Simulation summary

| Crystal | Symmetry | Functional | Formation energy per atom [eV atom⁻¹] |
|---|---|---|---|
| ZrAuIn | F-43m, No. 216 | PBE | -0.49 |
| Ba3Ni2F10 | Amm2, No. 38 | r2SCAN | -3.39 |
| Li2TcBr6 | C2/m, No. 12 | r2SCAN+rVV10 | -0.99 |
| ZrH3(BH4) | P-43m, No. 215 | r2SCAN+D4 | 0.09 |
| Sr2ZnWO6 | C2/m | HSE06 | -2.50 |
| LiCo2P2 | I4/mmm, No. 139 | r2SCAN | -0.62 |
| KLiMnTe2 | I-4m2, No. 119 | r2SCAN | -1.05 |
| NiBe5 | F-43m | r2SCAN | -0.24 |